Calculated properties

When BaB3N4H (Pnma) is calculated with r²SCAN, the net magnetic moment μ is 0.00 μB/atom.
When lanthanum titanium oxide (La2Ti3O9) (I4/mcm) is calculated with DD-r²SCANH with spin-orbit coupling, the theoretical band-gap energy is 4.35 eV.
We ran r²SCAN on niobium molybdenum gallium boride (NbMo2Ga2B4) (Immm) and found that its enthalpy of formation is -0.48 eV per atom.
We ran HSE06, as a correction to r²SCAN+rVV10 on a (010) slab of thallium gallium chloride (Tl2GaCl9) (C2221) and found that its HSE06 ionisation potential (IP) is 9.15 eV.
When copper tantalum oxide (CuTaO3) (R-3) is calculated with r²SCAN, the net magnetic moment μ is 0.00 μB/atom.
When lanthanum manganese titanium oxide (La2MnTiO6) (P21/c) is calculated with r²SCAN+U, the shear modulus G is 72 GPa and the E-modulus is 188 GPa.
We ran r²SCAN+U on manganese ditelluride (MnTe2) (P-3m1) and found that its theoretical band-gap energy is 0.00 eV.
We ran r²SCAN on thallium calcium indium telluride (TlCa3InTe4) (P3m1) and found that its incompressibility is 29 GPa.
When Ca1 Li1 Mg2 N4 Sc1 Sr1 (P21/m) is calculated with r²SCAN, the shear modulus G is 66 GPa and the E-modulus is 163 GPa.
When cadmium arsenide (CdAs4) (P21/c) is calculated with r²SCAN, the ρ_calc is 5.57 g/cm3, the formation energy ΔEcp relative to the most competing phases is 6 meV atom⁻¹ and the cohesive energy Ec is 2.59 eV per atom.
When 2H-germanium(II) iodide is calculated with HSE, the net magnetic moment μ is 0.00 μB/atom.
When Os3Ir (Pmmn) is calculated with r²SCAN, the atomic volume is 14.0 Å3/atom.
We ran r²SCAN on a (110) slab of strontium calcium tin telluride (SrCa2SnTe4) (Fmm2) and found that its surface energy is 0.60 J m⁻².
We ran r²SCAN on intermetallic ReIr2 (Pnma) and found that its shear modulus G is 200 GPa and its E-modulus is 514 GPa.
When Mn2InN (I4/mmm) is calculated with r²SCAN, the shear modulus G is 45 GPa and the E-modulus is 114 GPa.
We ran r²SCAN on Ca2 Mg12 Mn4 Pd8 Rh9 (P-3m1) and found that its ρ_calc is 6.92 g/cm3, its formation energy ΔEcp relative to the most competing phases is 28 meV atom⁻¹, its cohesive energy Ec is 3.98 eV per atom and its Fermi-level density of states is 0.35 per eV per atom.
When lithium magnesium oxide (Li2Mg2O3) (R-3m) is calculated with r²SCAN, the atomic volume is 8.7 Å3/atom.
When Cu1 Ge10 Mo1 Se4 Te8 (P3m1) is calculated with r²SCAN+rVV10, the atomic volume is 25.3 Å3/atom.
We ran the study of doping limits (r²SCAN+rVV10, against HSE06's band edges) on magnesium cadmium selenide (MgCdSe2) (P-4m2) and found that its EC − EF at the n-type doping limit is -0.47 eV and its E_pin(p-type) − E_VBM is 0.15 eV.
We ran r²SCAN on F5 H4 N1 O2 Zn4(001) surface (Pm) and found that its surface energy is 0.26 J m⁻².
When intermetallic RbIr4Al3Sn (P4/nmm) is calculated with r²SCAN+rVV10, the enthalpy of formation is -0.72 eV per atom.
When Mg6 O8 Si1 (Fm-3m) is calculated with r²SCAN, the incompressibility is 159 GPa.
When Cu1 Ni8 P1 Si12 Zn2 (F-43m) is calculated with GGA-PBEsol, the enthalpy of formation is -0.40 eV per atom.
When B1 Br9 Cl6 Cs3 F4 Ga1 Rb12 (R3m) is calculated with r²SCAN+rVV10, the net magnetic moment μ is 0.00 μB/atom.